Computed values

According to LAK on r2SCAN geometries, SnO$_{2}$ (P42/mnm) heavily doped with Br to 1.7×10²¹ cm⁻³ (3.12% substitution of O) (periodic array of neutral dopants, at the undoped r2SCAN lattice, site symmetry m, no spin-orbit coupling) (remark: not checked against measurements; another form is close in energy, and other methods may prefer it) has an energy shift of the top of the valence band on doping, with the cores of the host atoms lined up of -0.030 eV, a band-unfolding weight of the VBM state of 83 %, a projection of the VBM state onto Br of 5.1 %, an energy shift of the bottom of the conduction band on doping, with the cores of the host atoms lined up of -0.013 eV, a conduction-band-edge spectral weight after doping of 96 % and a percentage contribution of bromine to the conduction band minimum (CBM) of 1.8 %.

According to TASK on r2SCAN geometries, Sn-doped Si (Fd-3m, 7.7×10²⁰ cm⁻³, 1.56 at.% substitutional Sn) (regularly spaced neutral dopants, constrained to the pristine r2SCAN cell, no SO coupling) (remark: not checked against measurements) has an energy shift of the top of the valence band on doping, with the cores of the host atoms lined up of 0.040 eV, a band-unfolding weight of the VBM state of 98 %, a projection of the VBM state onto Sn of 4.5 %, an energy shift of the bottom of the conduction band on doping, with the cores of the host atoms lined up of -0.002 eV, a conduction-band-edge spectral weight after doping of 98 % and a percentage contribution of tin to the conduction band minimum (CBM) of 2.1 %.

According to r2SCAN on r2SCAN+rVV10 geometries, N-doped 2H-WS$_{2}$ (P63/mmc) with 2.08% of S sites substituted (7.7×10²⁰ cm⁻³) (non-SOC calculation, bulk layered phase, ordered array of charge-neutral dopants, undoped lattice constants from r2SCAN+rVV10) (remark: not checked against measurements) has an energy shift of the top of the valence band on doping, with the cores of the host atoms lined up of 0.169 eV, a band-unfolding weight of the VBM state of 82 %, a projection of the VBM state onto N of 5.0 %, an energy shift of the bottom of the conduction band on doping, with the cores of the host atoms lined up of 0.065 eV, a conduction-band-edge spectral weight after doping of 94 % and a percentage contribution of nitrogen to the conduction band minimum (CBM) of 0.2 %.

According to HSE06 on r2SCAN geometries, ZnO in the P63mc structure containing 8.8×10²⁰ hafnium impurities per cubic centimeter on 2.08% of the zinc lattice positions (regularly spaced neutral dopants, constrained to the pristine r2SCAN cell, no SO coupling) (remark: not checked against measurements) has an energy shift of the top of the valence band on doping, with the cores of the host atoms lined up of -0.024 eV, a band-unfolding weight of the VBM state of 87 %, a projection of the VBM state onto Hf of 0.1 %, an energy shift of the bottom of the conduction band on doping, with the cores of the host atoms lined up of -0.213 eV, a conduction-band-edge spectral weight after doping of 99 % and a percentage contribution of hafnium to the conduction band minimum (CBM) of 1.2 %.

According to HSE06 on r2SCAN geometries, F-43m GaAs containing 6.9×10²⁰ cm⁻³ of Bi_As defects (3.12% of As sites) (regularly spaced neutral dopants, constrained to the pristine r2SCAN cell, no SO coupling) (remark: not checked against measurements) has an energy shift of the top of the valence band on doping, with the cores of the host atoms lined up of 0.085 eV, a band-unfolding weight of the VBM state of 95 %, a projection of the VBM state onto Bi of 6.9 %, an energy shift of the bottom of the conduction band on doping, with the cores of the host atoms lined up of 0.014 eV, a conduction-band-edge spectral weight after doping of 95 % and a percentage contribution of bismuth to the conduction band minimum (CBM) of 0.7 %.

According to HSE06 on r2SCAN geometries, InGaZnO4 (R3m) with W on 25% of the In sites (3.1×10²¹ cm⁻³) (crystal with Ga and Zn in separate layers, periodic array of neutral dopants, at the undoped r2SCAN lattice, no spin-orbit coupling) (remark: not checked against measurements; dopant states pin the Fermi level, so the carrier count is an estimate) has an energy shift of the top of the valence band on doping, with the cores of the host atoms lined up of -0.029 eV, a band-unfolding weight of the VBM state of 98 %, a projection of the VBM state onto W of 0.2 %, a valence band edge spin splitting (minority minus majority) of 0.009 eV, an energy shift of the bottom of the conduction band on doping, with the cores of the host atoms lined up of 0.269 eV and a conduction-band-edge spectral weight after doping of 65 %.

At the r2SCAN meta-GGA level, InGaZnO4 (R3m) with Zr on 25% of the Ga sites (3.1×10²¹ cm⁻³) (crystal with Ga and Zn in separate layers, periodic array of neutral dopants, at the undoped r2SCAN lattice, no spin-orbit coupling) (remark: not checked against measurements) shows an energy shift of the top of the valence band on doping, with the cores of the host atoms lined up of -0.141 eV, a band-unfolding weight of the VBM state of 94 %, a projection of the VBM state onto Zr of 0.6 %, an energy shift of the bottom of the conduction band on doping, with the cores of the host atoms lined up of 0.070 eV, a conduction-band-edge spectral weight after doping of 91 % and a percentage contribution of zirconium to the conduction band minimum (CBM) of 1.7 %.

According to LAK on r2SCAN geometries, F-43m InP containing 6.1×10²⁰ cm⁻³ of C_In defects (3.12% of In sites) (periodic array of neutral dopants, at the undoped r2SCAN+rVV10 lattice, site symmetry 3m, no spin-orbit coupling) (remark: not checked against measurements; another form is close in energy, and other methods may prefer it) has an energy shift of the top of the valence band on doping, with the cores of the host atoms lined up of 0.045 eV, a band-unfolding weight of the VBM state of 78 %, a projection of the VBM state onto C of 2.6 % and a valence band edge spin splitting (minority minus majority) of -0.070 eV.

At the r2SCAN meta-GGA level, F-43m InP containing 7.3×10²⁰ cm⁻³ of Ge_P defects (3.7% of P sites) (periodically arranged neutral impurities, cell dimensions from r2SCAN+rVV10 for the undoped crystal, no spin-orbit interaction) (remark: not checked against measurements) shows an energy shift of the top of the valence band on doping, with the cores of the host atoms lined up of 0.237 eV, a band-unfolding weight of the VBM state of 74 %, a projection of the VBM state onto Ge of 14 %, an energy shift of the bottom of the conduction band on doping, with the cores of the host atoms lined up of 0.068 eV, a conduction-band-edge spectral weight after doping of 97 % and a percentage contribution of germanium to the conduction band minimum (CBM) of 0.9 %.

According to TASK on r2SCAN geometries, 3C-SiC (space group F-43m) doped with 1.5×10²¹ cm⁻³ B occupying 3.12% of the Si sites (regularly spaced neutral dopants, constrained to the pristine r2SCAN cell, no SO coupling) (remark: not checked against measurements) has an energy shift of the top of the valence band on doping, with the cores of the host atoms lined up of 0.158 eV, a band-unfolding weight of the VBM state of 98 %, a projection of the VBM state onto B of 1.3 %, an energy shift of the bottom of the conduction band on doping, with the cores of the host atoms lined up of 0.135 eV, a conduction-band-edge spectral weight after doping of 100 % and a percentage contribution of boron to the conduction band minimum (CBM) of 0.4 %.

According to TASK on r2SCAN geometries, F-43m SiGe containing 8.7×10²⁰ cm⁻³ of Sb_Ge defects (3.7% of Ge sites) (ordered alloy, neutral dopants in a periodic supercell, undoped r2SCAN lattice parameters, without SOC) (remark: not checked against measurements) has an energy shift of the top of the valence band on doping, with the cores of the host atoms lined up of -0.053 eV, a band-unfolding weight of the VBM state of 100 %, a projection of the VBM state onto Sb of 2.9 %, an energy shift of the bottom of the conduction band on doping, with the cores of the host atoms lined up of -0.089 eV, a conduction-band-edge spectral weight after doping of 98 % and a percentage contribution of antimony to the conduction band minimum (CBM) of 4.8 %.

According to HSE06 on r2SCAN geometries, Al-doped Ge (Fd-3m, 8.1×10²⁰ cm⁻³, 1.85 at.% substitutional Al) (periodically repeated neutral dopants, lattice constants fixed at the undoped r2SCAN values, no SOC, L-point conduction band edge) (remark: not checked against measurements) has an energy shift of the top of the valence band on doping, with the cores of the host atoms lined up of 0.118 eV, a band-unfolding weight of the VBM state of 97 %, a projection of the VBM state onto Al of 1.7 %, an energy shift of the bottom of the conduction band on doping, with the cores of the host atoms lined up of 0.075 eV, a conduction-band-edge spectral weight after doping of 97 % and a percentage contribution of aluminum to the conduction band minimum (CBM) of 0.6 %.

At the TASK on r2SCAN geometries level, P-4m2 Si$_{3}$Ge containing P_Ge substitutional defects at 7.5×10²⁰ cm⁻³ (6.25% of all Ge sites) (ordered alloy, neutral dopants in a periodic supercell, undoped r2SCAN lattice parameters, without SOC) (remark: not checked against measurements) shows an energy shift of the top of the valence band on doping, with the cores of the host atoms lined up of -0.070 eV, a band-unfolding weight of the VBM state of 98 %, a projection of the VBM state onto P of 1.4 %, an energy shift of the bottom of the conduction band on doping, with the cores of the host atoms lined up of -0.096 eV, a conduction-band-edge spectral weight after doping of 98 % and a percentage contribution of phosphorus to the conduction band minimum (CBM) of 4.0 %.

At the LAK on r2SCAN geometries level, heavily cadmium-doped InP (F-43m, 1.2×10²¹ dopant atoms/cm³ on 6.25% of the indium sites) (periodically arranged neutral impurities, cell dimensions from r2SCAN+rVV10 for the undoped crystal, no spin-orbit interaction) (remark: not checked against measurements) shows an energy shift of the top of the valence band on doping, with the cores of the host atoms lined up of 0.134 eV, a band-unfolding weight of the VBM state of 96 %, a projection of the VBM state onto Cd of 3.7 %, an energy shift of the bottom of the conduction band on doping, with the cores of the host atoms lined up of 0.111 eV, a conduction-band-edge spectral weight after doping of 98 % and a percentage contribution of cadmium to the conduction band minimum (CBM) of 1.6 %.

According to r2SCAN meta-GGA, Si$_{3}$Ge (P-4m2) doped with carbon to 7.5×10²⁰ cm⁻³ (2.08% of the silicon sites) (ordered alloy, periodic array of neutral dopants, site beside 4 Si, at the undoped r2SCAN lattice, site symmetry -42m, no spin-orbit coupling) (remark: not checked against measurements; another form is close in energy, and other methods may prefer it) has an energy shift of the top of the valence band on doping, with the cores of the host atoms lined up of -0.008 eV, a band-unfolding weight of the VBM state of 96 %, a projection of the VBM state onto C of 1.6 %, an energy shift of the bottom of the conduction band on doping, with the cores of the host atoms lined up of -0.019 eV, a conduction-band-edge spectral weight after doping of 98 % and a percentage contribution of carbon to the conduction band minimum (CBM) of 0.0 %.

At the LAK on r2SCAN geometries level, heavily scandium-doped InAs (F-43m, 1.1×10²¹ dopant atoms/cm³ on 6.25% of the indium sites) (periodically arranged neutral impurities, cell dimensions from r2SCAN+rVV10 for the undoped crystal, no spin-orbit interaction) (remark: not checked against measurements) shows an energy shift of the top of the valence band on doping, with the cores of the host atoms lined up of -0.141 eV, a band-unfolding weight of the VBM state of 90 %, a projection of the VBM state onto Sc of 5.7 %, an energy shift of the bottom of the conduction band on doping, with the cores of the host atoms lined up of 0.192 eV, a conduction-band-edge spectral weight after doping of 93 % and a percentage contribution of scandium to the conduction band minimum (CBM) of 1.1 %.